When CsCl-type rubidium chloride is calculated with r²SCAN+rVV10, the average Bader volume of Rb is 26.0 Å3 and the average Bader volume of Cl is 32.7 Å3.
We ran r2SCAN on CsSeO3F (P21/c) and found that its effective mass of electrons is 0.74 m0.
When triclinic C5H12CuN2O4 (P-1, no. 2) is calculated with r²SCAN+rVV10, the average Bader volume of N is 7.0 Å3, the average Bader volume of H is 6.0 Å3, the average Bader volume of Cu is 11.4 Å3, the average Bader volume of C is 8.0 Å3 and the average Bader volume of O is 14.3 Å3.
We ran r2SCAN on Au2InSb (Pm) and found that its plasma frequency ωp is 7.37 eV, its Fermi velocity vF (rms) is 10.9 ×10⁵ m/s, its ρ·λ is 10.5 ×10⁻¹⁶ Ω m², its plasma frequency along the direction where it is lowest is 6.53 eV, its largest intraband plasma frequency is 7.87 eV and its resistivity–mean free path product along the best axis is 9.45 ×10⁻¹⁶ Ω m².